DFT results

Sn6Au3Co in P21/c, #14
functional: r²SCAN
Co–Sn nearest-neighbor distance: 2.57 Å
Au–Sn nearest-neighbor distance: 2.75 Å

ZnNiY in Pmma, #51
functional: r²SCAN
first-neighbor distance r(Ni–Ni): 2.31 Å
Ni–Zn nearest-neighbor distance: 2.51 Å
Y–Ni nearest-neighbor distance: 2.77 Å

Mn2Rh3Ir2 in C2/m
functional: r²SCAN
first-neighbor distance r(Ir–Ir): 2.63 Å
Mn–Ir nearest-neighbor distance: 2.66 Å
Mn–Rh nearest-neighbor distance: 2.67 Å

YCuGa4 in Cmcm
functional: r²SCAN
Cu–Ga nearest-neighbor distance: 2.41 Å
first-neighbor distance r(Ga–Ga): 2.62 Å
Y–Ga nearest-neighbor distance: 2.89 Å

V2PuNa3Se6 in C2/m, #12
functional: r²SCAN
V–Se nearest-neighbor distance: 2.63 Å
Pu–Se nearest-neighbor distance: 2.83 Å
Na–Se nearest-neighbor distance: 2.87 Å

Sc2SbS in R3m
functional: r²SCAN
Sc–S nearest-neighbor distance: 2.62 Å
Sc–Sb nearest-neighbor distance: 2.91 Å

FeSmC2 in Amm2, #38
functional: r²SCAN
first-neighbor distance r(C–C): 1.41 Å
Fe–C nearest-neighbor distance: 1.93 Å
Sm–C nearest-neighbor distance: 2.66 Å

magnesium metasilicate (MgSiO3) in Pna21, #33
functional: r²SCAN
Si–O nearest-neighbor distance: 1.59 Å
Mg–O nearest-neighbor distance: 1.98 Å

Fr2GeSe3 in C2/m, #12
functional: r²SCAN+rVV10
Ge–Se nearest-neighbor distance: 2.30 Å
Fr–Se nearest-neighbor distance: 3.59 Å

ZrFe5Al7 in Imm2
functional: r²SCAN
first-neighbor distance r(Fe–Fe): 2.47 Å
Fe–Al nearest-neighbor distance: 2.48 Å
Zr–Al nearest-neighbor distance: 2.86 Å

Sn4Rh2Y3 in C2/m, #12
functional: r²SCAN
Rh–Sn nearest-neighbor distance: 2.61 Å
Y–Rh nearest-neighbor distance: 2.95 Å
Y–Sn nearest-neighbor distance: 3.14 Å

C7H8BNO2 in P212121, #19
functional: r²SCAN+rVV10
C–H nearest-neighbor distance: 1.08 Å
C–N nearest-neighbor distance: 1.34 Å
first-neighbor distance r(C–C): 1.38 Å
C–O nearest-neighbor distance: 1.43 Å
B–O nearest-neighbor distance: 1.45 Å

Ir5MnSc6 in Cmmm, #65
functional: r²SCAN
Sc–Ir nearest-neighbor distance: 2.75 Å
Sc–Mn nearest-neighbor distance: 2.83 Å

GaIn2Ca in I4/mmm, #139
functional: r²SCAN
In–Ga nearest-neighbor distance: 2.98 Å
Ca–Ga nearest-neighbor distance: 3.11 Å
Ca–In nearest-neighbor distance: 3.28 Å

HfTi4In in Cmmm
functional: r²SCAN
first-neighbor distance r(Ti–Ti): 2.81 Å
Hf–Ti nearest-neighbor distance: 2.97 Å
Ti–In nearest-neighbor distance: 3.02 Å

DyPt4In in F-43m
functional: r²SCAN
first-neighbor distance r(Pt–Pt): 2.67 Å
Dy–Pt nearest-neighbor distance: 3.14 Å
Pt–In nearest-neighbor distance: 3.14 Å